Calculated properties

- orthorhombic LiZn2ReN4 (Pmn21, No. 31): DFT (r2SCAN) distance to the next valence band 0.30 eV